When interstitial O near the interface of SiO2 on the polar faces of 4H-SiC (model 3) (5.6 Å into the 4H-SiC from interface 1, the Si face, (0001), of 4H-SiC against SiO2, bonded to 1 C + 2 Si at charge +2, bonded to 4 Si at charge -2) is calculated with hybrid DFT (HSE06) (remark: one site in one model; its depth differs with its charge; this method missed its lab check; includes rebonding), the fixed-geometry +1 → 0 level above the valence-band edge of 4H-SiC is 2.07 eV, the Franck-Condon relaxation energy in charge state 0 after the vertical transition from +1 is 1.79 eV and the mass-weighted atomic displacement on charge capture or emission, ΔQ (+1/0) is 8.3 amu^½ Å.